Calculated properties

Compound	Space group	Case	Method	Remark	Result
bare AlN(10-10)	-	reaction AsH3(g) → AsH2* + H* (dissociative adsorption; AsH2 goes to the Al atom and H to the N atom) at two top atoms that face each other across a trough (bare Al and bare N), 1.23 nm² cell	r2SCAN+rVV10	-	zero-point correction to the activation barrier (from the adsorbed state) -0.08 eV; zero-point correction to the transition-state energy (relative to the separated reactants) -0.01 eV; zero-point correction to the adsorption energy before reaction 0.07 eV; zero-point correction to the reaction energy (from the separated reactants to the product) 0.10 eV
perovskite BaZrO3 with 1 Mg substituting for Zr and 1 O vacancy per 8 formula units	-	lowest arrangement found, stress-free, space group Cm, pseudocubic axes a ≤ b ≤ c, single domain at 0 K and fixed strain	LDA	the same calculation in r2SCAN+rVV10 missed its lab check; functionals disagree on whether it's polar; the cell is polar, so this may be a frozen ferroelectric's response	mean static permittivity 40.2; static permittivity along a 37.2; static permittivity along b 37.2; static permittivity along c 46.0
TiC	Fm-3m	interstitial P, most stable site, P takes a site of C and pushes that atom out, P next to 1 C and 6 Ti, host C displaced off the lattice sites	r2SCAN	-	Bader charge of P -0.65 e; Bader volume of P 14.6 Å³
wurtzite GaN	-	(Cd_{Ga} + Zn_{Ga}) complex, charge -1, spin 1/2, about C1 symmetry	DD-PBE0 on HSE06 geometries	-	net spin on all the Cd atoms 0.04 electrons; net spin on all the Ga atoms -0.01 electrons; net spin on all the N atoms 0.94 electrons; net spin on all the Zn atoms 0.03 electrons
Ru(10-10) with 1.1×10¹⁴ Cl/cm² on its terrace	-	etch step *RuOCl2 + *Cl → RuOCl3(g) (the Ru is an adatom, and takes Cl from the terrace), 0.92 nm² cell	RPBE//r2SCAN+rVV10	not checked against measurements; its electronic state is in doubt; r2SCAN+rVV10's magnetism here may be an artefact; the open-shell product is less sure	overall barrier (largest rise from any state to a later one, desorption included) 5.79 eV
reaction Al(CH3CH(CH2)CH3)I* → AlI* + CH3CH(CH2)CH3* on Al/Cu-terminated η2-CuAl(001) (axes b < c < a)	-	-	rev-vdW-DF2	this method puts whole depositions too far uphill	reaction energy (each species adsorbed separately) -0.17 eV
amorphous HfO2 with 6.7 F per nm²	-	Cl atom (in Cl5Si2; bonded to Si, and to Hf of the surface) of reacted Si2Cl6 (split into Cl5FSi2 (with F from the slab, on Hf) and Cl (on Hf)), coverage 0.84 per nm²	HSE06 ΔSCF on r2SCAN+rVV10 geometries	its lab check passed, but had no case like this; one small patch, and a learned potential made the glass; the surface is metastable, as it has a lower form; other products may be lower	core-level Cl 2p3/2 binding energy (from the vacuum level of the adsorbate-free surface, calibrated to one measured line) 206.54 eV
thermal ALD of Rh on Rh(100) from Rh(C2H4)2Cp, then N2H4	-	doses: 10 Pa for 2 s then 100 Pa for 10 s, with 5 s purges	a mean-field microkinetic model on rev-vdW-DF2 (worse than guessing on published processes)	this model missed its lab check; the precursor already loosens a ligand as it lands; the model has no sink for the precursor's carbon, so any that stays limits growth; no growth of Rh, with solid C favoured; that may be false, as this functional puts deposition too far uphill	net Rh growth per cycle (100 °C) 0.010 atoms/nm²; net Rh growth per cycle (200 °C) 0.00 atoms/nm²; net Rh growth per cycle (300 °C) 0.00 atoms/nm²
(001)-oriented polar orthorhombic Hf0.5Zr0.5O2 (space group Pca2_1) between short-circuited (110)-oriented tungsten electrodes	-	8 cation planes thick, ordered alloy, bcc W strained to fit the film, abrupt single-domain model, polarization counted from cubic fluorite, with 1/2 O removed and 1/2 N added for each outermost cation at its top interface	RPBE on r2SCAN+rVV10 geometries	not checked against measurements; such voltages were far off in lab checks, mostly with the wrong sign	built-in voltage (top electron barrier minus bottom, at zero displacement field) -0.30 V
the reaction Ru(CO)4* → Ru(CO)3* + CO* on Al-terminated RuAl(100) precovered with 1.9 CH3CH(CH2)CH3 per nm²	-	1.07 nm² cell	harmonic transition-state theory on optB88-vdW//rev-vdW-DF2	the same calculation in rev-vdW-DF2 missed its lab check on clean surfaces' barriers; an adsorbed state may be short-lived; it may split as it lands; may be too fast, as any rise to the separated fragments isn't counted	log10 of the forward rate constant in s⁻¹ (200 °C) 12.7; log10 of the forward rate constant in s⁻¹ (300 °C) 12.7; log10 of the forward rate constant in s⁻¹ (400 °C) 12.7
the reaction CH3C* → CH2C* + H* on Co/Si-terminated CoSi2(110)	-	-	harmonic transition-state theory on optB88-vdW//rev-vdW-DF2	the same calculation in rev-vdW-DF2 missed its lab check on barriers	log10 of the forward rate constant in s⁻¹ (200 °C) 2.2; log10 of the forward rate constant in s⁻¹ (300 °C) 3.9; log10 of the forward rate constant in s⁻¹ (400 °C) 5.2; log10 of the backward rate constant in s⁻¹ (300 °C, per site at unit coverages) 8.2
reaction Mo(CH2CHCH2)Cp(CO)2* + H* → MoCp(CO)2* + CH3CHCH2* on Mo(321)	-	-	harmonic transition-state theory on RPBE//rev-vdW-DF2	an adsorbate's ring lies on the surface, and has nearly left its metal; the saddle is only one stage's, and another may be higher; the barrier may be far too high, as the path may not begin at the reactant's lowest pose; DFT didn't follow the whole path	log10 of the forward rate constant in s⁻¹ (200 °C, per site at unit coverages) 3.2; log10 of the forward rate constant in s⁻¹ (300 °C, per site at unit coverages) 5.2; log10 of the forward rate constant in s⁻¹ (400 °C, per site at unit coverages) 6.6
rearranged form of bare monoclinic ZrO2(001), after adsorbing 11.2 HF per nm²	-	removal of one surface atom as ZrF4(g), 1.07 nm² cell	rev-vdW-DF2//r2SCAN+rVV10	not checked against measurements; a rebuilt layer, which a real surface needn't reach; an upper bound	removal energy (at the easiest site found, with any ligands taken from the surface) 4.36 eV
H/Si0.5Ge0.5(100)-(2×1) (1 H per dimer atom) + HF (3.3 nm⁻²)	-	recoil ejection of GeHSiF3 from the surface, kick along the outward normal to the group GeHSiF3 as a whole, which has 2 Ge-Ge bonds to the surface and whose Ge lies 3.13 Å below the highest atom, 1.22 nm² cell at 0 K	r2SCAN	Bader's method divides the host's own bonds unreliably	Bader charge of the kicked Ge (before the kick) 0.21 e; mean Bader charge of the Ge bonded to it (before the kick) -0.21 e
m-ZrO2 (001) slab in vacuum (P21/c, 6 cation layers)	-	2×1 cell, bare, doped with 1 Ba for Zr and 1 O vacancy per 54 Å² cell, dopants in the second cation layer	r2SCAN+rVV10	not checked against measurements; includes a lasting rearrangement of the host	solution energy (taking up rock-salt BaO and giving off monoclinic ZrO2) 0.604 eV per Ba; change on doping in the vacuum-level step (face near the dopants minus far face) -0.51 eV
bare Al(111)	-	ordered monolayer of the alkyne C14H26 (R-C≡CH → RCC* + ½ H2, R = dodecyl), 4.84 molecules per nm², 1 per cell	optB88-vdW on rev-vdW-DF2 geometries	not checked against measurements; noisy by about 0.05 eV	work function of the uncoated surface 4.26 eV